With r2SCAN+SOC, we obtain for Ag2YbLiSb2 (No. 164) ((0001)-plane biaxial strain: +1.5%) a calculated band-gap energy of 0.0 eV.
Calculations on Ca3SbBrCl2 (P4/mmm) with r2SCANh yield a calculated band-gap energy of 2.6 eV.
Calculations on C10H22Cl4Se2Sn (C2/c) (at 0.5 GPa) with r2SCAN+D3(BJ) yield a calculated band-gap energy of 3.2 eV.
Calculations on Sr2IrPtGa4 (Amm2) (+0.75% biaxial strain in the (001) plane) with r²SCAN yield a calculated band-gap energy of 0.0 eV.